Computed values

rev-vdW-DF2 run on Sr6AuN (C2/m), neutral N vacancy, 32-atom cell, from the pure elements (remark: doubtful: it includes the strain energy of another functional's geometry) finished: E_f = 1.6 eV
DFT (r2SCAN) run on tetragonal CaCu4Si3 (No. 123), V_Si^{0} (5-fold site), 32-atom simulation cell, with respect to the elemental phases finished: E_f = 1.8 eV
DFT (PBEsol) run on Hf2Ta3VC6 (P3m1), neutral C vacancy (site 2 of 6), 48-atom cell, from the pure elements finished: E_f = 1.1 eV
hybrid DFT (HSE06) run on tetragonal YScSe2 (No. 123), Se_Sc^{0}, 32-atom simulation cell, with respect to the elemental phases (remark: doubtful: it includes the strain energy of another functional's geometry) finished: E_f = 0.1 eV
DFT (PBEsol) run on rhombohedral SrTiO3 (strontium titanate) (No. 167), V_Ti^{0}, 40-atom simulation cell, with respect to the elemental phases finished: E_f = 15.2 eV
r²SCAN+D4 run on orthorhombic C3N (No. 65), V_C^{0} (site 1 of 2), C-rich limit, 32-atom supercell finished: E_f = 8.0 eV
SOGGA run on Pt4Pd3Ni (C2/m), neutral Ni-on-Pd antisite (next to 2 Ni, 2 Pd and 8 Pt), 32-atom cell, from the pure elements (remark: doubtful: it includes the strain energy of another functional's geometry) finished: E_f = 0.2 eV
DFT (LDA) run on trigonal ordered Mg0.25Cd0.125Zn0.625O (No. 156), V_Cd^{0}, 64-atom simulation cell, with respect to the elemental phases (remark: doubtful: it includes the strain energy of another functional's geometry) finished: E_f = 4.8 eV
optB88-vdW run on tetragonal Sc8GeAs5 (No. 82), V_As^{0} (site 2 of 2), 28-atom simulation cell, with respect to the elemental phases (remark: doubtful: it includes the strain energy of another functional's geometry) finished: E_f = 3.9 eV
SevenNet-l3i5 (machine-learned potential) run on orthorhombic K2CuP (No. 63), V_K^{0}, 32-atom simulation cell, with respect to the elemental phases finished: E_f = 0.5 eV
DFT (r2SCAN) run on AgSeO3, V_Se^{0} in a sheet, 20-atom simulation cell, with respect to the elemental phases finished: E_f = 4.7 eV
SevenNet-l3i5+D3(BJ) (machine-learned potential) run on ZnIn2TiO6 (R3), neutral O interstitial, 40-atom cell, from the pure elements finished: E_f = 1.6 eV